Crystal  Symmetry  Case  Theory  Remark  Result
cubic BP  -  cobalt atom occupying a boron lattice site  HSE06  this method missed its lab check  highest stable charge q 1 e; lowest charge state that is stable -1 e
an isolated pair of neutral S and Hf atoms  -  lowest electronic state found, relative to the separate atoms  scalar-relativistic LDA  not checked against measurements  V(r = 0.25 Å) 10656.1 eV; V(r = 0.3 Å) 6764.9 eV; V(r = 0.35 Å) 4514.5 eV; V(r = 0.4 Å) 3128.4 eV; V(r = 0.45 Å) 2214.6 eV; V(r = 0.5 Å) 1586.3 eV
alpha-Al2O3  R-3c  Sn on Al's site, charge +1, atom: O with 3 Al at 1.85 to 2.02 Å and 1 Sn at 1.97 Å, 2.0 Å from the defect  PBEsol ΔSCF on r2SCAN geometries  such values missed their lab check  O 1s core-level shift relative to the perfect crystal 0.81 eV
amorphous InGaZnO4  -  In atom (bonded to 5 O; 3.83 Å from the defect) at interstitial H (charge +1; as a hydroxyl; nearest metals In at 2.4 Å, In at 2.6 Å, Ga at 2.9 Å, In at 3.0 Å and Ga at 3.1 Å)  r2SCAN  not checked against measurements; a learned potential made the glass; without the cell's charged background, about 0.2 eV higher per unit of positive charge; with the core hole its sign may differ  initial-state In 1s core-level binding energy shift relative to the In average in the defect-free film -0.36 eV; defect-induced initial-state shift in the In 1s binding energy of the same atom 0.04 eV
dissociation of gaseous GaCl$_2$(PH$_3$) into GaCl$_2$ and PH$_3$  -  -  B2GP-PLYP-D3(BJ)//ωB97X-D3(BJ)  not checked against measurements  ΔE$_{diss}$(0 K) 0.50 eV
amorphous HfO$_2$ capacitor with W(110) electrodes and 6.2 excess O atoms per nm²  -  O atom (bonded to 3 W at 2.09 to 2.15 Å and 1 Hf at 2.25 Å; 1.4 Å outside the electrode's outer plane) in a stack  r2SCAN  one small model of the interface; the stack has a lower, rebuilt form  Bader atomic charge Q$_B$(O) in the electronic ground state -1.25 e
loss of one H atom from adsorbed HCOOH to the Rh(111) surface, leaving HCOO* and H*, at a CH$_3$C precoverage of 4.0 per nm²  -  surface cell area 1.01 nm²  optB88-vdW//rev-vdW-DF2  the same calculation in rev-vdW-DF2 missed its lab check on clean surfaces' barriers  activation energy (E$_a$) relative to the adsorbed reactant state 0.25 eV; reverse activation barrier from the separately adsorbed products 0.89 eV; ΔE$_a$,app (covered − clean), with gas-phase reference states -0.20 eV
reaction Ru(C6H6)(chd)(g) → Ru(s) + 2 C6H6(g) + H2(g)  -  chd: 1,3-cyclohexadiene  ωB97M-V with measured sublimation enthalpies  this method missed its lab check  298 K reaction enthalpy -1.44 eV
a single Rh adatom on two layers of pseudomorphic Rh on Ir(111)  -  -  PBEsol  not checked against measurements; functionals disagree on its spin; the added element's arrangement is assumed  adatom migration barrier for hopping in the most favorable direction 0.258 eV
1T-HfS$_2$  P-3m1, #164  tin atom occupying a hafnium lattice site, under the most favourable growth conditions for the dopant, Δμ_Sn = -0.52 eV and Δμ_Hf = -4.37 eV relative to the elemental phases  r2SCAN+rVV10 with HSE06 band edges  not checked against measurements  formation energy in the 0 charge state with the Fermi level at the valence band maximum 0.51 eV; formation energy in the -1 charge state with the Fermi level at the valence band maximum 2.02 eV; formation energy in the -2 charge state with the Fermi level at the valence band maximum 3.65 eV; formation energy with the Fermi level at midgap 0.51 eV
isolated neutral Si–V diatomic system  -  head-on approach along the lowest potential curve found, at the stated c.m. energy  scalar-relativistic MP2  not checked against measurements  apsis of the collision at 1 eV 1.743 Å; apsis of the collision at 3 eV 1.619 Å; apsis of the collision at 10 eV 1.402 Å; apsis of the collision at 30 eV 1.163 Å; apsis of the collision at 100 eV 0.916 Å; apsis of the collision at 300 eV 0.672 Å
added Ti atom in a-Cu$_{50}$Ta$_{50}$  -  initially placed in the largest voids and relaxed, averaged over sites  RPBE on r2SCAN geometries  the same calculation in r2SCAN missed its lab check; a learned potential made the glass; some hops end in hardly any well; single hops understate the barrier to diffusion  lowest single-hop migration barrier 1.23 eV
V_O near the a-SiO$_2$/a-InGaZnO$_4$ interface, model 2  -  5.4 Å into the amorphous SiO2 from interface 1, total charge +1, reaction: Si-H-Si → Si-Si + H on a nearby anion  r2SCAN + harmonic transition-state theory  one path at one site in one model; the products have a lower arrangement; only H's modes are counted; no tunnelling; not checked against measurements  factor by which the reverse reaction is faster with hydrogen than with deuterium at 125 °C 4.2; factor by which the reverse reaction is faster with hydrogen than with deuterium at 400 °C 2.5
beta-Si3N4  P63/m  Rh on Si's site, net spin 2 μB at charge -1 and 3 μB at charge -2  HISS  such values missed their lab check  E(q = -1, R$_{eq}$ of q = -2) − E(q = -1, R$_{eq}$ of q = -1) 0.86 eV; Huang–Rhys factor on the q = -1 potential energy surface, starting from the q = -2 structure 16; effective vibrational energy ħΩ of the charge -1 state along the -1/-2 configuration coordinate 44 meV; E(q = -2, R$_{eq}$ of q = -1) − E(q = -2, R$_{eq}$ of q = -2) 0.93 eV; Huang–Rhys factor on the q = -2 potential energy surface, starting from the q = -1 structure 18; effective vibrational energy ħΩ of the charge -2 state along the -1/-2 configuration coordinate 45 meV
splitting of CHCHCCO* into co-products C$_2$H$_2$* and CCO* on the (111) face of copper  -  -  RPBE//rev-vdW-DF2  not checked against measurements  reaction energy with each species adsorbed separately 0.19 eV
the gas-phase reaction ZnMe2 + H2O → ZnMe(OH) + CH4  -  -  transition-state theory on ωB97M(2)//PBE0-D3(BJ)  not checked against measurements; the barrier from the reactants' complex may be much higher  log10 of the reaction frequency per molecule (s⁻¹) in 100 Pa of co-reactant at 200 °C -5.5; log10 of the reaction frequency per molecule (s⁻¹) in 100 Pa of co-reactant at 300 °C -3.9; log10 of the reaction frequency per molecule (s⁻¹) in 100 Pa of co-reactant at 400 °C -2.7